When a vacancy of Ge next to a vacancy of Si in zinc-blende SiGe (F-43m) (an ordered alloy, charge +1, spin 1/2, about Cs symmetry, nucleus: Ge with 4 Si at 2.38 to 2.44 Å, 5.97 Å from the atom with the most spin, mean of 2 alike) is calculated with DD-PBE0 on HSE06 geometries (remark: the isotropic part lacks core polarization), the isotropic ⁷³Ge hyperfine coupling a is -8.54 MHz and the axial ⁷³Ge hyperfine coupling b (A∥ = a + 2b) is -1.28 MHz.